Computed values

bixbyite indium(III) oxide, Mg_In, charge 0, spin 1/2, on the In site with 6 O at a mean 2.19 Å, about C2 symmetry, nucleus: In with 6 O at 2.12 to 2.24 Å, 4.45 Å from the atom with the most spin, mean of 2 alike
functional: PBEsol on HSE06 geometries
remark: a lower, rearranged state exists; the isotropic part lacks core polarization
¹¹⁵In isotropic hyperfine constant: -9.39 MHz
¹¹⁵In dipolar hyperfine coupling T (A∥ = A_iso + 2T): 0.28 MHz

IGZO (P2/m), Co_Ga, Ga and Zn ordered in rows, charge 0, spin 2, about Cs symmetry, nucleus: In with 6 O at 2.16 to 2.24 Å, 3.66 Å from the atom with the most spin
functional: PBEsol on HSE06 geometries
remark: the isotropic part lacks core polarization
¹¹⁵In isotropic hyperfine constant: -0.28 MHz
¹¹⁵In dipolar hyperfine coupling T (A∥ = A_iso + 2T): 0.49 MHz